First-principles data

## La2MnIr3As4 [#115]
DFT-r2SCAN results
V/N: 19 Å³/atom

## Hf2Ni3CuAl2 [P3m1]
DFT-HSE06 results
remark: doubtful: it includes the strain energy of another functional's geometry
E_form: -0.6 eV per atom

## TiNbInC [#164]
MACE-MPA-0 (machine-learned potential) results
second-order elastic constant C44: 69.26 GPa
VRH Poisson's ratio: 0.279
longitudinal sound speed in the polycrystalline material: 5.932 km/s
aggregate shear-wave velocity VS: 3.282 km/s
ΘD (elastic): 434.2 K

## NaAuI6 [#2]
PET-OMAD-S (machine-learned potential) results
bulk modulus B0: 10 GPa

## FeCoPtNi [#10], +2% (100) biaxial strain, out-of-plane dimension fixed
EAM (force field) results
elastic strain energy: 11.88 meV/atom
⟨σ∥⟩ (tension positive): 7.773 GPa

## Pt12Ag3Sn [P4/mmm]
DFT-PBEsol results
calculated density: 18.68 g/cm³
nearest-neighbor distance averaged over all atoms: 2.787 Å
cell parameter a: 3.963 Å
c-axis length: 15.75 Å
average distance from the Pt site to its 12 nearest neighbors: 2.797 Å

## BaMn2NP [#63], under 7.5 GPa pressure
DFT-PBEsol results
remark: not the ground state
first-shell N bond distance (max.): 1.789 Å
dilatation ΔV/V: -5.271 %

## LiYRhSb [#216]
r2SCAN+SOC results
electron effective mass m*: 0.38 m0

## Ti4Al3 [#191]
SevenNet-0 (machine-learned potential) results
E_form: -0.4 eV per atom

## MgFePdPt [#51], Pmma ordering, 100% unlike pairs
PET-OMat-S (machine-learned potential) results
V/N: 15 Å³/atom

## NiCu5 [#155]
DFT-PBEsol results
E_form: 0.0 eV per atom

## NbMn4Mo5 [P4/mmm]
PET-OMat-S (machine-learned potential) results
E_form: 0.1 eV per atom

## Pd3Ni7 [#12]
DFT-HSE06 results
computed band gap: 0.0 eV

## Rb2Na3Br5 [#12]
WC results
hole effective mass (harmonic mean over directions): 1.278 m0

## Sr2Mn4Si3Ge [#38], under 4 GPa pressure
BEEF-vdW results
density of states within about 0.2 eV of the Fermi energy: 0.582 states/eV per atom
near-EF spin polarization: -30.90 %
largest single-site spin moment (m_max): 2.042 μB

## Sc4FeCo3 [#123]
DFT-PBEsol results
E_form: -0.3 eV per atom